HSE06@PBE gives ordered In0.625Al0.375N (space group C2/m, #12) (C2/m ordered phase, 50% dissimilar pairs) (remark: doubtful: the cells may differ in a second way, such as a distortion that only some of them made, so their differences needn't come from the stated change) a theoretical band gap of 2.17 eV.
DFT-PBEsol gives ordered AlP0.5As0.5 (space group R3m, #160) a theoretical band gap of 1.25 eV.
DFT-PBEsol gives ordered Cd0.5Zn0.5F2 (space group Cmmm, #65) (external pressure of 12 GPa) a theoretical band gap of 2.89 eV.
HSE06@PBE predicts that Sr2YInSe5 (space group Cmc21) (on the lattice of Ba2YInSe5) has a theoretical band gap of 2.03 eV.